optB88-vdW//rev-vdW-DF2 gives SiH3 adsorbed on Rh(111) precovered with 1.3 hfac per nm² (1.57 nm² cell, hfac: hexafluoroacetylacetonate) (remark: the same calculation in rev-vdW-DF2 missed its lab check on clean surfaces) an energy of formation from SiH4(g) and H2(g) of -2.21 eV.

optB88-vdW//rev-vdW-DF2 predicts that the Ru(PF3)3 adsorbate on the Al/Ru-terminated RuAl(110) facet (remark: the same calculation in rev-vdW-DF2 missed its lab check) has a formation energy w.r.t. Ru(s) + HF(g) + PH3(g) + H2(g) of -7.92 eV.

r²SCAN+rVV10//rev-vdW-DF2 predicts that OH adsorbed on Ir(211) precovered with 1.6 (Cp) per nm² (1.82 nm² cell) (remark: the same calculation in rev-vdW-DF2 missed its lab check on clean surfaces) has an energy of formation from H2O(g) and H2(g) of -0.71 eV.

HISS predicts that hydrogen interstitial near the heterointerface of an amorphous Al2O3 film on amorphous SiO2 (3.0 Å into the amorphous Al2O3 from interface 1, bonded to 1 O at charge +1, bonded to 2 Al at charge -1, Fermi level at the VBM of amorphous Al2O3, against H2 molecules) (remark: one site in one model; not checked against measurements) has a formation energy of the defect with charge q = -1 of 5.19 eV.

optB88-vdW//rev-vdW-DF2 predicts that Mo(PF3) adspecies on the Si termination of Mo5Si3(110) (remark: the same calculation in rev-vdW-DF2 missed its lab check; a ligand is bound by another atom than usual) has a formation energy w.r.t. Mo(s) + HF(g) + PH3(g) + H2(g) of -1.51 eV.

r²SCAN predicts that interstitial oxygen near the Si2N2O/Si(001) heterointerface (1.8 Å into the Si from interface 2, bonded to 2 Si at charge 0, bonded to 2 Si at charge -2, Fermi level at the VBM of Si, against O2 molecules) (remark: one site in one model; not checked against measurements) has a formation energy of the defect with charge q = 0 of -3.80 eV, a formation energy of the defect with charge q = -1 of -0.56 eV and a formation energy of the defect with charge q = -2 of -0.10 eV.

optB88-vdW//rev-vdW-DF2 gives NH2NH* on tmm-precovered Ru(0001) (2.9 tmm/nm²) (1.02 nm² cell, tmm: trimethylenemethane) (remark: the same calculation in rev-vdW-DF2 missed its lab check on clean surfaces) an energy of formation from NH3(g) and H2(g) of 1.08 eV and a change in adsorption energy relative to the clean surface (positive = weaker binding) of 1.00 eV.

r²SCAN+rVV10//rev-vdW-DF2 predicts that Ir(CH2CHCH2) adsorbate on the Si-terminated (011) surface of IrSi (axis setting b < a < c) precovered with 15.3 Si atoms per nm² (1.57 nm² cell) (remark: the same calculation in rev-vdW-DF2 missed its lab check on clean surfaces; the surface itself rearranges; an adsorbed state may be short-lived; the layer is metastable) has a formation energy w.r.t. Ir(s) + CH4(g) + H2(g) of 0.40 eV and a change in adsorption energy relative to the clean surface (positive = weaker binding) of -2.10 eV.

HSE gives interstitial O near the a-SiO2/a-InGaZnO4 interface (model 2) (0.4 Å into the amorphous SiO2 from interface 2, bonded to 2 O at charge +2, bonded to 1 Si + 2 Zn at charge -2, Fermi level at the VBM of amorphous InGaZnO4, against O2 molecules) (remark: one site in one model; the defect moves or rebonds away from this site; not converged with the cell's size; not checked against measurements) a formation energy of the defect with charge q = -2 of 4.76 eV.

RPBE//rev-vdW-DF2 gives atomic O adsorbed on Co/Si-terminated CoSi(100) precovered with 3.4 CO per nm² (1.17 nm² cell) (remark: the same calculation in rev-vdW-DF2 missed its lab check on clean surfaces) an energy of formation from H2O(g) and H2(g) of -0.18 eV and a change in adsorption energy relative to the clean surface (positive = weaker binding) of -0.14 eV.

rev-vdW-DF2 predicts that H adatom on Si-terminated PtSi(011) (axes b < a < c) at an I precoverage of 6.3 nm⁻² (1.58 nm² cell) (remark: this method missed its lab check on clean surfaces; the surface itself rearranges) has a formation energy w.r.t. H2 gas of 0.06 eV and a change in adsorption energy relative to the clean surface (positive = weaker binding) of 0.70 eV.

rev-vdW-DF2 predicts that CH3NCHCCH2 adsorbed on θ-CuAl2(101) (Al/Cu-terminated) (remark: this method missed its lab check) has a formation energy taking CH4(g), NH3(g) and H2(g) as reference states of 3.88 eV.

HSE06+D3(BJ) predicts that interstitial O near the interface of amorphous HfO2 on monolayer WS2 (0.1 Å into the monolayer WS2 from interface 1, bonded to 1 S at charge 0, bonded to 1 H + 1 Hf at charge -2, Fermi level at the VBM of monolayer WS2, against O2 molecules) (remark: one site in one model; its depth differs with its charge; not checked against measurements) has a formation energy of the defect with charge q = -1 of 1.33 eV.

RPBE//rev-vdW-DF2 gives CH2C(CH2)NH adsorbed on Hf/N-terminated HfN(100) (remark: the same calculation in rev-vdW-DF2 missed its lab check) a formation energy taking CH4(g), NH3(g) and H2(g) as reference states of 2.84 eV.

optB88-vdW//rev-vdW-DF2 gives SiH2I adsorbed on a silicon-terminated NiSi2(111) slab precovered with 8.7 chlorine atoms per nm² (1.15 nm² cell) (remark: the same calculation in rev-vdW-DF2 missed its lab check on clean surfaces; the surface itself rearranges; an adsorbed state may be short-lived) a formation energy taking SiH4(g), HI(g) and H2(g) as reference states of -0.25 eV and a change in adsorption energy relative to the clean surface (positive = weaker binding) of 1.37 eV.

HSE gives hydrogen interstitial near the heterointerface of an amorphous HfO2 film on amorphous In2O3 (0.9 Å into the amorphous In2O3 from interface 1, bonded to 1 O at charge +1, bonded to 2 In at charge -1, Fermi level at the VBM of amorphous In2O3, against H2 molecules) (remark: one site in one model; not checked against measurements) a formation energy of the defect with charge q = +1 of -3.51 eV.

rev-vdW-DF2 gives Ru(dmbd) adsorbed on Ru/Si-terminated CsCl-type RuSi(110) precovered with 14.4 Si per nm² (0.97 nm² cell, dmbd: 2,3-dimethylbutadiene) (remark: this method missed its lab check on clean surfaces) a formation energy w.r.t. Ru(s) + CH4(g) + H2(g) of 3.80 eV and a change in adsorption energy relative to the clean surface (positive = weaker binding) of -1.23 eV.

rev-vdW-DF2 gives HCO adsorbed on the (321) face of molybdenum already covered with 2.4 cyclopentadienyl ligands per square nanometer (1.67 nm² cell) (remark: this method missed its lab check on clean surfaces; the layer rearranges into a lower form than its reference) a formation energy taking CH4(g), H2O(g) and H2(g) as reference states of 0.33 eV.

rev-vdW-DF2 gives Al[N(CH3)2]2 adsorbed on Ni2Al3(10-11) terminated by a layer of Al atoms (remark: this method missed its lab check) a formation energy w.r.t. Al(s) + CH4(g) + NH3(g) + H2(g) of 1.21 eV.

DD-PBE0 predicts that interstitial O in a-InGaZnO4 cooled at a rate of 3 K ps⁻¹ (at a site where it rests at charge 0 as a peroxide ion, with O bonded to In at 2.19 Å, In at 2.22 Å, Zn at 2.26 Å, and O bonded to Ga at 2.10 Å, Zn at 2.11 Å, Fermi level at the conduction band minimum, against ½O2) (remark: a learned potential made the glass; not checked against measurements, and a related check on crystals missed; one site in one model) has a formation energy at charge -2 of -2.24 eV.

HISS predicts that interstitial H near the interface of orthorhombic HfO2(100) on amorphous Al2O3 (3.5 Å into the amorphous Al2O3 from interface 1, bonded to 1 O at charge +1, bonded to 2 Al at charge -1, Fermi level at the VBM of orthorhombic HfO2, against H2 molecules) (remark: one site in one model; not checked against measurements) has a formation energy of the defect with charge q = 0 of 2.62 eV and a formation energy of the defect with charge q = -1 of 5.70 eV.

HSE gives H_i near Al2O3/In-terminated InP(001) (0.7 Å into the amorphous Al2O3 from interface 2, the lower cation-terminated (001) face of InP against Al2O3, bonded to 1 O at charge +1, bonded to 1 In at charge -1, Fermi level at the VBM of InP, against H2 molecules) (remark: one site in one model; the H stays a proton, with its electrons on the stack's own atoms; not checked against measurements) a formation energy of the defect with charge q = 0 of 0.89 eV.

r²SCAN predicts that an In-site vacancy near the interface of HfO2 atop In-terminated InAs(001) (3.5 Å into the InAs from interface 2, the lower cation-terminated (001) face of InAs against HfO2, at a site bonded to 4 As, Fermi level at the VBM of InAs, against tetragonal In) (remark: one site in one model; the defect moves or rebonds away from this site; not checked against measurements) has a formation energy of the defect with charge q = +1 of 2.30 eV.

RPBE//rev-vdW-DF2 predicts that SiHI2 on Ni/Si-terminated NiSi(111) with preadsorbed acac (1.9 nm⁻²) (1.54 nm² cell, acac: acetylacetonate) (remark: the same calculation in rev-vdW-DF2 missed its lab check on clean surfaces) has a formation energy taking HI(g), SiH4(g) and H2(g) as reference states of -1.19 eV.

HISS predicts that oxygen interstitial near the heterointerface of an amorphous HfO2 film on amorphous InGa3Zn2O8 (0.2 Å into the amorphous InGa3Zn2O8 from interface 1, bonded to 1 Hf + 1 O + 1 Zn at charge 0, bonded to 1 Hf + 1 In + 1 Zn at charge -2, Fermi level at the VBM of amorphous InGa3Zn2O8, against O2 molecules) (remark: one site in one model; not checked against measurements) has a formation energy of the defect with charge q = -1 of 3.52 eV.

HSE predicts that near-interface In_Al in an a-Al2O3/a-InGa3Zn2O8 stack (0.9 Å into the amorphous Al2O3 from interface 1, at a site bonded to 6 O, Fermi level at the VBM of amorphous InGa3Zn2O8, against tetragonal In and fcc Al) (remark: one site in one model; a hybrid's energy for a metal is a doubtful reference; not checked against measurements) has a formation energy of the defect with charge q = 0 of 3.91 eV.

RPBE//rev-vdW-DF2 gives SiHI2 adsorbate on CoSi2(111) (Si termination) precovered with diisopropyl-diazabutadiene at 0.7 nm⁻² (1.49 nm² cell, iPr-dad: 1,4-diisopropyl-1,4-diazabutadiene) (remark: the same calculation in rev-vdW-DF2 missed its lab check on clean surfaces) a formation energy taking HI(g), SiH4(g) and H2(g) as reference states of -1.70 eV.

RPBE//rev-vdW-DF2 gives CH3NC(CH2)N adsorbed on Al/Cu-terminated η2-CuAl(001) (axes b < c < a) (remark: the same calculation in rev-vdW-DF2 missed its lab check) a formation energy taking CH4(g), NH3(g) and H2(g) as reference states of 3.74 eV.

r²SCAN gives oxygen interstitial near the heterointerface of an amorphous Al2O3 film on amorphous In3GaZn2O8 (1.4 Å into the amorphous Al2O3 from interface 2, bonded to 1 Al + 2 O at charge +2, bonded to 3 Al + 1 In at charge -2, Fermi level at the VBM of amorphous In3GaZn2O8, against O2 molecules) (remark: one site in one model; not checked against measurements) a formation energy of the defect with charge q = +1 of 1.68 eV, a formation energy of the defect with charge q = 0 of 0.99 eV and a formation energy of the defect with charge q = -1 of 1.61 eV.

HISS predicts that an interstitial N2 molecule in a-InGaZnO of composition In:Ga:Zn = 2:2:1 (at a site beside a void where it rests at charge 0 as an N2 molecule, with N bonded to no metal, and N bonded to no metal, Fermi level at the conduction band minimum, against N2 gas) (remark: a learned potential made the glass; not checked against measurements; without dispersion; one site in one model; includes a lasting rearrangement of the glass) has a formation energy at charge 0 of 0.96 eV.

r²SCAN predicts that the Ga_Si substitutional defect near the SiO2/Al0.25Ga0.75N interface, polar-face model (5.8 Å into the amorphous SiO2 from interface 2, the N face, (000-1), of Al0.25Ga0.75N against SiO2, at a site bonded to 4 O, Fermi level at the VBM of Al0.25Ga0.75N, against α-Ga and Si) (remark: one site in one model; includes a wider rearrangement of the stack; not converged with the cell's size; not checked against measurements) has a formation energy of the defect with charge q = +2 of 5.45 eV.

HSE predicts that one excess H₂O, molecular or hydrolysed into two hydroxyls, in a-InZnO (In:Zn = 1:3) (at a site beside a void where it rests at charge 0 as two hydroxyls, with O bonded to Zn at 2.00 Å, In at 2.14 Å, Zn at 2.15 Å, and O bonded to Zn at 1.94 Å, Zn at 2.02 Å, Zn at 2.10 Å, Fermi level at the conduction band minimum, against water vapour) (remark: a learned potential made the glass; not checked against measurements, and a related check on crystals missed; without dispersion; one site in one model) has a formation energy at charge 0 of -1.18 eV.